Computed values

interstitial In near the interface of amorphous HfO2 on amorphous In3GaZn2O8, 1.0 Å into the amorphous HfO2 from interface 1, bonded to 4 O at charge +3, bonded to 1 In + 3 O at charge +1 by HSE06 (remark: one site in one model; a metastable level; includes a wider rearrangement of the stack; not converged with the cell's size; this method missed its lab check; includes rebonding) -> Franck–Condon (vertical) transition level from charge +2 to +3, above E<sub>v</sub> of a-In<sub>3</sub>GaZn<sub>2</sub>O<sub>8</sub> 0.21 eV, E<sub>rel</sub> (q: +2 → +3, after the vertical transition) 1.92 eV, ΔQ (+3/+2) 14.3 amu^½ Å